DFT results

r2SCAN predicts that an O atom (bonded to 1 In, 2 Ga and 1 Zn; 3.43 Å from the defect) at interstitial H (charge +1; as a hydroxyl; nearest metals Ga at 2.3 Å, In at 2.5 Å, Ga at 2.5 Å, Zn at 2.6 Å and Ga at 2.7 Å) in melt-quenched amorphous InGaZnO4 (quench rate 270 K/ps) (remark: not checked against measurements; a learned potential made the glass; without the cell's charged background, about 0.2 eV higher per unit of positive charge; with the core hole its sign may differ) has an initial-state O 1s core-level binding energy shift relative to the O average in the defect-free film of -0.06 eV and an initial-state O 1s core-level shift (CLS) from the same atom's binding energy in the pristine structure of 0.29 eV.